First-principles data

R-3m Ba3P2O8(0001) on P63mc AlN(11-20)
functional: r2SCAN+rVV10 with HSE06 band edges
valence-band edge of Ba3P2O8 above that of AlN: -1.77 eV
conduction-band edge of Ba3P2O8 above that of AlN: -0.352 eV

zinc-blende BeTe (110) with a cubic SrTl (110) overlayer
functional: r2SCAN+rVV10
remark: this method failed a lab check: work of separation
W_sep: 0.782 J/m2

cubic CsPbF3 (110) with an orthorhombic Zn2SnO4 (010) [spinel (110)] overlayer
functional: r2SCAN+rVV10
W_sep: 1.21 J/m2
minimum atom–atom distance between film and substrate: 1.98 Å
interfacial dipole energy: 0.401 eV

rhombohedral RbLaO2 (10-14) with a bcc K (110) overlayer
functional: r2SCAN+rVV10
remark: this method failed a lab check: work of separation
W_sep: 0.223 J/m2

La3MgBi5 in P63/mcm, (30-34) surface
functional: r2SCAN+rVV10
work function Φ: 4.0 eV

rhombohedral Zr3O (0001) with a tetragonal Mo5Si3 (101) overlayer
functional: r2SCAN+rVV10
W_sep: 4.46 J/m2
minimum atom–atom distance between film and substrate: 2.51 Å
Φ(Mo5Si3) − Φ(Zr3O): 0.104 eV

orthorhombic As2O5 (100) on a cubic InP (100) substrate
functional: r2SCAN+rVV10 with HSE06 band edges
valence-band edge of As2O5 above that of InP: -3.19 eV
conduction-band edge of As2O5 above that of InP: -0.785 eV

YOI on WSeTe
functional: r2SCAN+rVV10 with HSE06 band edges
conduction-band edge of YOI above that of WSeTe: 0.694 eV

trigonal GaPO4 (10-10) with a fcc Pd (111) overlayer, coincidence cell 2
functional: r2SCAN+rVV10
minimum atom–atom distance between film and substrate: 2.14 Å
interfacial dipole energy: -0.0892 eV

Ti3C2Cl2–ML ZrS2 interface
functional: r2SCAN+rVV10
unrelaxed work of separation W_sep: 0.246 J/m2
vertical separation d_z at the interface: 3.30 Å
contact work function: 4.55 eV
change in vacuum level upon adsorption of the 2D material: 0.770 eV

anti-Ruddlesden-Popper Ca4P2O (001) with a cubic ScAs (100) overlayer
functional: r2SCAN+rVV10
minimum atom–atom distance between film and substrate: 2.77 Å
interfacial dipole energy: 1.32 eV

tetragonal BaWO4 (001) on an orthorhombic In4Se3 (010) substrate
functional: r2SCAN+rVV10 with HSE06 band edges
valence-band edge of BaWO4 above that of In4Se3: -3.41 eV
conduction-band edge of BaWO4 above that of In4Se3: 2.18 eV

Al (111)–ML WSe2 interface
functional: r2SCAN+rVV10
unrelaxed work of separation W_sep: 0.363 J/m2
vertical separation d_z at the interface: 3.42 Å
contact work function: 4.13 eV
change in vacuum level upon adsorption of the 2D material: 0.0216 eV

palmierite-type Ba3V2O8 (0001) with a trigonal SnSe2 (0001) overlayer
functional: r2SCAN+rVV10
W_sep: 0.260 J/m2
minimum atom–atom distance between film and substrate: 3.46 Å
interfacial dipole energy: 0.743 eV

tetragonal SnO2 (100) with a cubic BaO (100) overlayer, coincidence cell 2
functional: r2SCAN+rVV10
W_sep: 0.599 J/m2
minimum atom–atom distance between film and substrate: 2.84 Å
interfacial dipole energy: -2.37 eV

hexagonal LaZn5 (0001) with a tetragonal TaO2 (110) overlayer
functional: r2SCAN+rVV10
W_sep: 1.62 J/m2
minimum atom–atom distance between film and substrate: 1.99 Å
Φ(TaO2) − Φ(LaZn5): -0.322 eV

rhombohedral Ba2PCl (0001) with a face-centered cubic Ag (110) overlayer, coincidence cell 2
functional: r2SCAN+rVV10
minimum atom–atom distance between film and substrate: 2.56 Å
interfacial dipole energy: 0.396 eV

cubic ZrO2 (111) with a tetragonal NbAs (101) overlayer
functional: r2SCAN+rVV10
remark: this method failed a lab check: work of separation
W_sep: 1.39 J/m2

orthorhombic RuSb2 (010) on a hexagonal MoSe2 (0001) substrate
functional: r2SCAN+rVV10 with HSE06 band edges
valence-band edge of RuSb2 above that of MoSe2: -0.0340 eV
conduction-band edge of RuSb2 above that of MoSe2: -0.914 eV

tetragonal Ca4As2O (001) with an orthorhombic YGe (111) overlayer
functional: r2SCAN+rVV10
minimum atom–atom distance between film and substrate: 2.80 Å
interfacial dipole energy: 1.16 eV

monoclinic InTaO4 (110) on a cubic BN (110) substrate
functional: r2SCAN+rVV10 with HSE06 band edges
valence-band edge of InTaO4 above that of BN: -1.94 eV
conduction-band edge of InTaO4 above that of BN: -2.37 eV

rhombohedral MgB9N (0001) on a rhombohedral ZnPdF6 (01-12) substrate
functional: r2SCAN+rVV10 with HSE06 band edges
valence-band edge of MgB9N above that of ZnPdF6: 2.25 eV
conduction-band edge of MgB9N above that of ZnPdF6: 0.703 eV

Pnma SrIn2O4(001) on Fm-3m Li2O(111), fit 2
functional: r2SCAN+rVV10
W_sep: 0.828 J/m2
minimum atom–atom distance between film and substrate: 1.81 Å
interfacial dipole energy: 0.618 eV

cubic GaP (111)B with a D88 Ti5Si3 (0001) overlayer
functional: r2SCAN+rVV10
minimum atom–atom distance between film and substrate: 2.39 Å
interfacial dipole energy: -2.52 eV